Computed values

1. Sr-La-Sn compound SrLaSn₈ [#38]: GGA-PBEsol mean distance from La to its 13 nearest neighbours 3.451 Å